Crystal	Symmetry	Functional	Remark	IrGaO4–IrCrO4 mixing energy (Cmmm endmembers as reference) [meV atom⁻¹]
iridium chromium gallium oxide Ir2CrGaO8	No. 71	PBEsol+SOC	doubtful: it includes the strain energy of another functional's geometry	43.65